reaction Ni(iPr-amd)* → Ni* + iPr-amd* on Al-terminated Ni2Al3(10-11), iPr-amd: N,N'-diisopropylacetamidinate by harmonic transition-state theory on RPBE//rev-vdW-DF2 → log10 of the forward rate constant in s⁻¹ at 200 °C 3.8, log10 of the forward rate constant in s⁻¹ at 300 °C 5.4, log10 of the forward rate constant in s⁻¹ at 400 °C 6.5, log10 of the backward rate constant in site⁻¹ s⁻¹ at 300 °C and unit coverages 2.0
the aqueous cleavage of the Si-N bond of SiF3-NHSi(CH3)3 (a cluster model of SiCN) by HF2⁻, 3 further explicit waters, etchant at 1 mol/L, associative path by r2SCAN-D4/SMD//B3LYP-D4 (remark: this method missed its lab check) → Gibbs free energy of TS4 (Si–N cleavage and H transfer) relative to the separated reactants at 25 °C -19.3 kJ/mol, ΔG(separated reactants → product complex) at 25 °C -89.3 kJ/mol
bare (111)-oriented aluminum surface, ordered monolayer of the phosphonic acid C18H39O3P (R-PO(OH)2 → RPO3* + H2, R = octadecyl), 4.15 molecules per nm², 2 per cell by optB88-vdW on rev-vdW-DF2 geometries (remark: this kind of calculation missed its lab check; such changes were mostly too negative; noisy by about 0.05 eV; a thicker slab binds a little more weakly) → work function change upon coating -1.05 eV
W [Im-3m], (855) surface, unreconstructed, vicinal to (211) by PBEsol (remark: not checked against measurements) → specific surface energy 3.9 J m⁻²; vs observed: W (bcc, Im-3m): mean surface energy 2.8 J/m²
water-induced splitting of the Si–N linkage of Si(NHSiH3)(NH2)2-NHSiH3 (a molecular model of silicon nitride) in aqueous media, 3 further explicit waters, in pure water, associative path by ωB97M-V/C-PCM//B3LYP-D4 (remark: this method missed its lab check; in ωB97M-V/SMD it lies below a neighboring minimum, so is no barrier from that side) → Gibbs free energy of TS3 (H transfer) relative to the separated reactants at 25 °C 51.0 kJ/mol
H-terminated Si(110) (one H per surface Si atom), one impact of a neutral 25 eV Ar atom, incident along the normal, on a line that passes 1.30 Å from H 1.2 Å above the top and 1.31 Å from Si at the top, slab at 0 K, depths below the host's highest atom, negative above it by r2SCAN molecular dynamics (remark: one trajectory, not a mean) → projectile kinetic energy E_k at time 365.3 fs 1.98 eV
o-HfO2 [Pca21], Al atom occupying a Hf lattice site paired with a N atom occupying an O lattice site, charge -1, spin 1/2, on the O site with 3 Hf at a mean 2.10 Å, about C1 symmetry, nucleus: O with 4 Hf at 2.12 to 2.27 Å, 2.91 Å from the atom with the most spin by HSE06 (remark: the electron may be partly the host's own) → isotropic hyperfine parameter a for ¹⁷O -5.95 MHz, anisotropic ¹⁷O hyperfine coupling constant b (A∥ = a + 2b) -3.10 MHz, nuclear quadrupole coupling constant of ¹⁷O -1.10 MHz, EFG asymmetry (V_xx − V_yy)/V_zz 0.63, N↑ − N↓ in the atom's Voronoi cell 0.019 electrons, atomic s spin population ρ_s (PAW sphere) 0.001 electrons
dimerized (100) face of Si0.5Ge0.5, each dimer carrying OH on its silicon atom and H on its germanium atom, with the OH groups zigzagging from side to side along the row, Al atom (in C2H6Al; bonded to 2 C, and to O of the surface) of reacted AlMe3 (split into C2H7AlO (with OH from the slab, with no bond to the surface) and CH3 (on Si)), coverage 0.82 per nm² by r2SCAN ΔSCF on r2SCAN+rVV10 geometries (remark: not checked against measurements; one random arrangement of the alloy; other products may be lower) → E_B(Al 2p3/2) − E_B(Al 2p3/2, Al bonded to 3 C in gaseous AlMe3) -1.52 eV, initial state contribution to the Al 2p3/2 XPS shift relative to Al bonded to 3 C in trimethylaluminium vapour 0.16 eV, aluminum 2p3/2 core-level shift, final-state component, relative to Al bonded to 3 C in gaseous trimethylaluminum (TMA) -1.68 eV
near-interfacial H_i defect in the SiO2-on-4H-SiC(1-100) structure, 1.8 Å into the 4H-SiC from interface 2, bonded to 1 Si at charge +1, bonded to 1 Si at charge -1, Fermi level at the VBM of 4H-SiC, against H2 molecules by HISS (remark: one site in one model; includes a wider rearrangement of the stack; involves a charge that breaks a bond of the interface's own; the defect moves or rebonds away from this site; not checked against measurements) → defect formation energy in charge state 0 1.19 eV, defect formation energy in charge state -1 3.69 eV
wurtzite AlN, Pt at an interstitial site, neutral, 1e20 defects/cm³, averaged over directions by PBEsol (partly with r2SCAN force constants) + T-matrix and Boltzmann transport (remark: the same calculation in r2SCAN missed its lab check) → drop in κ_lat at T = 300 K 78 %, 1/κ_defective − 1/κ_pristine at 300 K 11 m K/kW
amorphous 4:1:1 indium-gallium-zinc oxide, O atom (neighbours Zn at 1.98 Å (which has 5 O), In at 2.06 Å (5 O), In at 2.11 Å (5 O)), defect-free, quenched sample 7, rearranged to a lower form, 1 eV broadening, energy scale calibrated to ZnO's measured peak by r2SCAN with a full core hole (remark: not checked against measurements; a learned potential made the glass) → O K-edge absorption cross section at the 1st of 2 peaks 0.93 Mb, X-ray absorption cross-section σ at the 2nd of 2 O K-edge peaks 0.65 Mb
reaction SiH3CH3* → CH3* + SiH3* on Si-terminated tetragonal MoSi2(112) precovered with 6.5 CH3 per nm², 1.24 nm² cell by rev-vdW-DF2 (remark: not checked against measurements; the surface itself rearranges; the layer rearranges into a lower form than its reference; the layer rearranges into a higher form than its reference, and a lower one may exist; the layer has a lower arrangement that the search missed; may include a further rebuilding of the surface) → reaction energy for separately adsorbed reactants and products 0.68 eV
XeF2* on bixbyite In2O3(111) fluorinated with 3.4 bridging F per nm², coverage 0.56 per nm², intact by RPBE-D3//r2SCAN+rVV10 (remark: not checked against measurements; at best metastable, as a reacted form is lower in r2SCAN+rVV10) → adsorption energy E_ads (negative = exothermic) -0.58 eV
hydroxylated α-Al2O3(0001), with 15.3 bridging OH per nm², reaction O-H* + Mg(EtCp)2 → O-Mg(EtCp)* + EtCpH (first ligand exchange), 1.37 nm² cell by r2SCAN+rVV10 → computed pre-reaction bandgap of the thin slab with surface states included 4.96 eV, computed thin-slab band gap including surface states after the reaction and removal of any gaseous product 4.00 eV
orthorhombic Sb2S3, Ti at an interstitial site by r2SCAN+rVV10 (remark: the guest may have taken a host atom's site; this charge state isn't settled) → titanium Bader net charge at a total defect charge of 0 1.76 e, titanium Bader net charge at a total defect charge of -2 1.75 e
(Li, Al)-codoped ZnO in the rocksalt structure (8.33% and 8.33% of cation sites, respectively), stress-free, one quasi-random Zn40Li4Al4O48 cell by r2SCAN+rVV10 (remark: not checked against measurements) → lattice parameter a 4.220 Å